Calculated properties

DFT-r2SCAN predicts that β-Ga$_2$O$_3$(001) with an AuPb$_3$ overlayer has a specific interfacial energy of 1.38 J/m2.

r2SCAN+rVV10 with HSE06 band edges predicts that orthorhombic Ge$_2$ON$_2$(110) covered by orthorhombic NaAlF$_4$(010) has a hole barrier from NaAlF$_4$ into Ge$_2$ON$_2$ of -3.12 eV and an electron barrier from Ge$_2$ON$_2$ into NaAlF$_4$ of 1.72 eV.

r2SCAN+rVV10 with HSE06 band edges predicts that hexagonal Ru(0001)/tetragonal La$_2$Pd$_2$O$_5$(110) (remark: this method failed a lab check: a barrier's change between two metals on one substrate) has an n-type Schottky barrier height of 0.81 eV and a p-type Schottky barrier height of 2.05 eV.

DFT-r2SCAN predicts that Ir2Si on Si(111), with segregated C has a specific interfacial energy of 0.20 J/m2.

r2SCAN with hybrid band edges gives amorphous In$_{0.8}$La$_{0.2}$O$_{1.5}$/4H-SiC (remark: a learned potential made the glass) a valence-band offset ΔE$_v$ (barrier for holes from 4H-SiC into In$_{0.8}$La$_{0.2}$O$_{1.5}$) of 2.135 eV.

r2SCAN+rVV10 predicts that hexagonal NbSe$_2$(0001) on a trigonal CaMg$_2$As$_2$(0001) substrate (remark: this method failed a lab check: work of separation) has an interfacial work of separation of 0.76 J/m2.

DFT-r2SCAN predicts that Ta$_3$Ni in contact with amorphous Al$_2$O$_3$ (remark: a learned potential made the glass; this method failed a lab check: effective work function on HfO₂) has a gate electrode EWF of 4.026 eV.

r2SCAN+rVV10 predicts that cubic Laves phase PrPt$_2$(110) on a cubic TiC(100) substrate has an interfacial work of separation of 2.64 J/m2, a shortest interfacial contact distance of 2.06 angstrom and a work function difference (PrPt$_2$ minus TiC) of -1.19 eV.

r2SCAN+rVV10 gives P-4m2 AlGaAs2(100) [zincblende (110)] on P-4m2 AlInAs2(112) [zincblende (110)], fit 3 (remark: not checked against measurements) a hole barrier from AlGaAs$_2$ into AlInAs$_2$ of -0.14 eV and an electron barrier from AlInAs$_2$ into AlGaAs$_2$ of 0.10 eV.

r2SCAN+rVV10 gives rhombohedral KDyS$_2$(10-14) on a cubic CsBr(110) substrate an interfacial work of separation of 0.38 J/m2, a shortest interfacial contact distance of 3.11 angstrom and an interface dipole (ID) of 0.67 eV.

r2SCAN+rVV10 gives hexagonal MnBi(10-10) on a cubic CrN(100) substrate (remark: this method failed a lab check: work of separation) an interfacial work of separation of 0.70 J/m2.

r2SCAN with HSE06 band edges gives largely disordered Ni$_3$Hf in contact with amorphous HfSiO$_4$, with 7 O/nm² at the interface (remark: a learned potential made the glass; doubtful) a p-type Schottky barrier height of 4.139 eV.

DFT-r2SCAN gives Re$_3$Ga in contact with amorphous HfO$_2$ (remark: a learned potential made the glass) a vacuum work function of the separated metal slab of 4.461 eV and a rigid work of separation of 1.482 J/m2.

r2SCAN with HSE06 band edges gives Ga on 6H-SiC(000-1) (remark: this method failed its lab check) an n-type Schottky barrier height of 2.04 eV and a p-type Schottky barrier height of 0.87 eV.

r2SCAN+rVV10 gives a two-layer CaThBr$_6$ slab (remark: this method failed a lab check: normal stiffness) a normal stiffness per unit area of 49.9 GPa/nm.

r2SCAN+rVV10 predicts that fcc Pd(100) on a trigonal SnSe$_2$(0001) substrate has a shortest interfacial contact distance of 2.40 angstrom and an interface dipole (ID) of -0.17 eV.